DFT results

compound & system & method & remark & result \\
\hline
surface reaction MoF₆_ads → MoF₅_ads + F_ads on Mo(110) with 5.3 × 10¹⁴ cm⁻² of preadsorbed CH₃ & slab area 1.12 × 10⁻¹⁴ cm² per cell & RPBE//rev-vdW-DF2 & the barrier may be too high, as the path starts above the reactants' lowest state & barrier height from the adsorbed reactant to the transition state 0.78 eV; TS energy vs. gas-phase reactant -0.15 eV \\
the reaction SiCl2CH2CHCH2* → CH2CHCH2* + SiCl2* on Si-terminated MnP-type RhSi(011) (axes b < a < c) & - & RPBE//rev-vdW-DF2 & - & barrier height from the adsorbed reactant to the transition state 0.16 eV \\
CH₃CHNHCH₃* dissociation to CH₃CNHCH₃* + H* on the NiSi(111) surface exposing both Ni and Si & - & RPBE//rev-vdW-DF2 & the barrier may be too low, as DFT didn't follow the whole path & barrier height from the adsorbed reactant to the transition state 1.06 eV \\
(CH₃)₂NNH₂* dissociation to CH₃N(CH₃)NH* + H* on the TiN(100) surface exposing both N and Ti & - & RPBE//rev-vdW-DF2 & - & barrier height from the adsorbed reactant to the transition state 0.75 eV; TS energy vs. gas-phase reactant 0.73 eV \\
reaction Mo(N(CH3)2)4* → Mo(N(CH3)2)3* + N(CH3)2* on Si-terminated hexagonal MoSi2(10-11) & - & optB88-vdW//rev-vdW-DF2 & the same calculation in rev-vdW-DF2 missed its lab check; the saddle has no imaginary mode on a rigid slab; further bonds break past the saddle & barrier height from the adsorbed reactant to the transition state 0.11 eV; TS energy vs. gas-phase reactant -2.37 eV \\
cyclo[CH(SiCl₃)CHCHCHCH]* to cyclo[CH(SiCl₂)CHCHCHCH]* + Cl* over Ru/Si-terminated CsCl-type RuSi(110) & - & RPBE//rev-vdW-DF2 & DFT didn't follow the whole path & barrier height from the adsorbed reactant to the transition state 2.01 eV; TS energy vs. gas-phase reactant 2.06 eV \\
CH₃C(CH)CH(ads) → CH₃CCH(ads) + CH(ads) on mixed-terminated (Al/Rh) RhAl(110) & - & RPBE//rev-vdW-DF2 & the saddle has no imaginary mode on a rigid slab; the barrier may be too low, as DFT didn't follow the whole path & barrier height from the adsorbed reactant to the transition state 1.33 eV \\
loss of one H atom from adsorbed HCO to the surface, forming CO* and H*, on Si-terminated WSi₂(112) in the tetragonal phase & - & RPBE//rev-vdW-DF2 & - & barrier height from the adsorbed reactant to the transition state 0.88 eV \\
HI* dissociation into H* + I* over Si-terminated IrSi(011) (axis order b < a < c) & - & rev-vdW-DF2 & this method missed its lab check; the saddle is mainly another motion than the bond's breaking & barrier height from the adsorbed reactant to the transition state 0.10 eV; TS energy vs. gas-phase reactant -0.33 eV \\
*HCHO → *CH₂ + *O over Ru(101̄1) & - & r2SCAN+rVV10//rev-vdW-DF2 & the same calculation in rev-vdW-DF2 missed its lab check & barrier height from the adsorbed reactant to the transition state 0.70 eV; TS energy vs. gas-phase reactant -1.54 eV \\
fragmentation of CCHC* into surface-bound CHC and C on the silicon/titanium-terminated (131) plane of C54 TiSi₂ (unit cell with a < b < c) & - & rev-vdW-DF2 & this method missed its lab check; the barrier may be too low, as DFT didn't follow the whole path & barrier height from the adsorbed reactant to the transition state 1.49 eV \\
the reaction SiFI2* → SiFI* + I* on Si-terminated CoSi2(111) & - & r2SCAN+rVV10//rev-vdW-DF2 & the same calculation in rev-vdW-DF2 missed its lab check; the top lies below the separated reactants or products & barrier height from the adsorbed reactant to the transition state -0.07 eV \\
elementary step NH* → H* + N* on NH/Ir(111) (7.8 NH nm⁻² preadsorbed) & slab area 1.03 × 10⁻¹⁴ cm² per cell & rev-vdW-DF2 & this method missed its lab check on clean surfaces' barriers & barrier height from the adsorbed reactant to the transition state 0.98 eV; activation energy of the reverse reaction from the separately adsorbed products 1.11 eV; transition-state destabilization relative to the clean surface, both energies referenced to the gas (positive = less stable) 1.07 eV \\
*CHCHCHCCHC → *CCHCHCCHC + *H over Rh(111) & - & RPBE//rev-vdW-DF2 & - & barrier height from the adsorbed reactant to the transition state 0.37 eV \\
the reaction CH3N* → CH3* + N* on Si-terminated PtSi(011) (axes b < a < c) & - & optB88-vdW//rev-vdW-DF2 & the same calculation in rev-vdW-DF2 missed its lab check; the surface itself rearranges & barrier height from the adsorbed reactant to the transition state 2.39 eV \\
elementary step Ta(HN(CH₃)₂)(NH)* → Ta(NH)* + HN(CH₃)₂* over ε-TaN(101̄1) with N termination & - & optB88-vdW//rev-vdW-DF2 & the same calculation in rev-vdW-DF2 missed its lab check; the barrier may be too low, as DFT didn't follow the whole path; the barrier may be far too high, as the path may not begin at the reactant's lowest pose & barrier height from the adsorbed reactant to the transition state 1.16 eV \\
the reaction Al(CH3CH(CH2)CH3)(Cp)* → Al(CH3CH(CH2)CH3)* + (Cp)* on Al-terminated RuAl(100) & - & r2SCAN+rVV10//rev-vdW-DF2 & the same calculation in rev-vdW-DF2 missed its lab check & barrier height from the adsorbed reactant to the transition state 0.82 eV \\
Al(C₂H₅)I(ads) → Al(C₂H₅)(ads) + I(ads) on Al-terminated Al₃Ta(110) & - & r2SCAN+rVV10//rev-vdW-DF2 & the same calculation in rev-vdW-DF2 missed its lab check; the saddle has no imaginary mode on a rigid slab; the top lies below the separated reactants or products & barrier height from the adsorbed reactant to the transition state 0.32 eV \\
bond cleavage in N₂H₄* yielding NH₂NH* and H* on the Mo/N-terminated (001) facet of β-phase Mo₂N & - & r2SCAN+rVV10//rev-vdW-DF2 & the same calculation in rev-vdW-DF2 missed its lab check & barrier height from the adsorbed reactant to the transition state 0.61 eV; TS energy vs. gas-phase reactant -1.30 eV \\
CCC* dissociation to C2* + C* on δ-Ni₂Si(100) (Ni termination, b < a < c setting) & - & optB88-vdW//rev-vdW-DF2 & the same calculation in rev-vdW-DF2 missed its lab check; the surface itself rearranges & barrier height from the adsorbed reactant to the transition state 1.48 eV \\
*CH₃N(C)CH₂CH(CH₃)O → *CH₃N(C)CH₂CH(CH₂)O + *H over Ni(111) & - & r2SCAN+rVV10//rev-vdW-DF2 & the same calculation in rev-vdW-DF2 missed its lab check & barrier height from the adsorbed reactant to the transition state 1.24 eV \\
reaction CuO(hfac)* → Cu(hfac)* + O* on Cu(111) & hfac: hexafluoroacetylacetonate & optB88-vdW//rev-vdW-DF2 & the same calculation in rev-vdW-DF2 missed its lab check & barrier height from the adsorbed reactant to the transition state 0.43 eV \\
aluminum–ligand bond scission Al(CH₃CH(CH₂)CH₃)Cl₂* → AlCl₂* + CH₃CH(CH₂)CH₃* on Al/Ni-terminated NiAl(110) & - & optB88-vdW//rev-vdW-DF2 & the same calculation in rev-vdW-DF2 missed its lab check & barrier height from the adsorbed reactant to the transition state 0.75 eV; TS energy vs. gas-phase reactant -1.11 eV \\
MoO(OH)Br₂* → MoOBr₂* + OH* on Si-terminated Mo₃Si(110) & - & RPBE//rev-vdW-DF2 & - & barrier height from the adsorbed reactant to the transition state 0.25 eV \\